Simulation summary

crystal & space group & functional & result \\
\hline
NiIr & R-3m & DFT (r2SCAN) & minimum Ni–Ir interatomic distance 2.59 Å \\
hexagonal InNiEr & P$\bar{6}$2m & DFT (r2SCAN) & minimum Ni–In interatomic distance 2.64 Å; minimum Er–Ni interatomic distance 2.90 Å \\
rhombohedral GaAg$_{2}$Sr$_{4}$ & R$\bar{3}$m & DFT (r2SCAN) & minimum Sr–Ag interatomic distance 3.30 Å; minimum Sr–Ga interatomic distance 3.30 Å \\
rhombohedral Cu$_{17}$MgLa & R3m & DFT (r2SCAN) & closest Cu–Cu contact distance 2.40 Å; minimum Mg–Cu interatomic distance 2.92 Å; minimum La–Cu interatomic distance 3.02 Å \\